First-principles data

According to derived from G0W0 with the Bethe-Salpeter equation (from r2SCAN), As1 La2 Li1 O6 in #148 has a calculated absolute difference between the optical band gap and 5.2 eV of 1.38 eV. At the derived from G0W0 with the Bethe-Salpeter equation (from r2SCAN) level, KMgBr3 in Pm-3m shows a calculated absolute difference between the optical band gap and 5.2 eV of 0.17 eV. At the derived from G0W0 with the Bethe-Salpeter equation (from r2SCAN) level, Al2 Mg1 O6 Ti1 in #146 shows a calculated absolute difference between the optical band gap and 5.2 eV of 0.26 eV. At the derived from G0W0 with the Bethe-Salpeter equation (from r2SCAN) level, anhydrous lithium hydroxide in #129 shows a calculated absolute difference between the optical band gap and 5.2 eV of 1.71 eV. At the derived from G0W0 with the Bethe-Salpeter equation (from r2SCAN) level, O2 Rb1 Sc1 in #166 shows a calculated absolute difference between the optical band gap and 5.2 eV of 0.05 eV. At the derived from G0W0 with the Bethe-Salpeter equation (from r2SCAN) level, K1 Li3 S2 in #129 shows a calculated absolute difference between the optical band gap and 5.2 eV of 0.07 eV.